Simulation summary

* La2MnGa10 (space group I4/mmm): DFT-r2SCAN average volume per atom 20 Å3/atom